{"formula": "BeHg4Se5", "sg": "I-4, #82", "case": "biaxially strained by -2% in the (001) plane", "xc": "r2SCAN", "lattice parameter a [Å]": 9.207, "lattice parameter c [Å]": 6.145, "density ρ [g/cm^3]": 7.690, "mean distance to the closest neighbouring atom [Å]": 2.447, "shortest center-to-vertex distance in the Hg coordination polyhedron [Å]": 2.652, "longest Hg bond length in the first coordination shell [Å]": 2.685}
{"formula": "FrLuS2", "sg": "P6_3/mmc, #194", "xc": "r2SCAN+SOC", "atomic volume [Å³ per atom]": 28.5}
{"formula": "MgTi2Au3", "sg": "P4/mmm", "xc": "HISS", "remark": "doubtful", "magnetic moment per atom [μB/atom]": 0.36}
{"formula": "CsInBiH", "sg": "P3m1, #156", "xc": "LDA", "lowest zone-center optical phonon frequency (negative if imaginary) [cm⁻¹]": 57.56}
{"formula": "CsCu2BiCl6", "sg": "R-3, #148", "case": "-1% uniaxial deformation along [0001]", "xc": "PBEsol", "computed smallest valence-to-conduction band gap at the same k-point [eV]": 2.055}
{"formula": "Ca4AsS2Cl", "sg": "I4/mmm, #139", "xc": "PBEsol", "remark": "doubtful", "electron effective mass m* [m0]": 0.40}
{"formula": "C15 NbCo2", "case": "+1% uniaxial deformation along [111]", "xc": "PBEsol+DMFT", "max. long-lived d moment (PM state) [μ_B]": 0.260, "largest unscreened (instantaneous) d-shell local moment [μ_B]": 1.756, "quasiparticle mass enhancement": 1.408}
{"formula": "BaSrSn2S6", "sg": "Amm2", "xc": "PBEsol", "ΔE_f [eV/atom]": -1.12}
{"formula": "Ti3C", "sg": "Immm, #71", "xc": "r2SCAN", "remark": "without LO-TO splitting", "maximum zone-center phonon frequency (no LO-TO splitting) [cm⁻¹]": 678}
{"formula": "Na4OBr2", "sg": "I4/mmm, #139", "xc": "HSE06+BSE", "lowest direct exciton binding energy [eV]": 0.700, "lowest dipole-allowed exciton energy [eV]": 2.714, "589 nm refractive index with excitonic contributions included": 1.906}
{"formula": "WCu", "sg": "P4/mmm", "case": "on the lattice of WIr", "xc": "r2SCAN+rVV10", "density of electronic states g(E) within roughly 0.2 eV on either side of the Fermi level [states/eV per atom]": 0.674, "average Fermi velocity [10⁵ m/s]": 5.023, "direction-averaged Drude plasma frequency [eV]": 6.303, "ħω_p,ab [eV]": 6.920, "Drude ħω_p (c-axis component) [eV]": 4.839, "direction-averaged resistivity scaling figure of merit (ρ_0λ) [10⁻¹⁶ Ω m²]": 8.334}
{"formula": "ordered In0.75Ga0.25As0.5Sb0.5", "sg": "C2/m, #12", "xc": "PBEsol", "ΔE_f [eV/atom]": -0.01}
{"formula": "Pb3HgSe2Te2", "sg": "R3m, #160", "xc": "rSCAN", "remark": "doubtful: it includes the strain energy of another functional's geometry", "ΔE_f [eV/atom]": -0.43}
{"formula": "HfTaNbC3", "sg": "P3m1, #156", "case": "biaxially strained by +2.4% in the (11-20) plane", "xc": "r2SCAN", "electron-phonon resistivity at 300 K [μΩ cm]": 32.5}
{"formula": "AlBAs2", "sg": "R3m, #160", "case": "biaxially strained by -2% in the (0001) plane", "xc": "TPSS", "atomic volume [Å³ per atom]": 18.0}
{"formula": "Pb4CGe3", "sg": "P-4m2, #115", "xc": "r2SCAN+rVV10+SOC", "ΔE_f [eV/atom]": 0.66}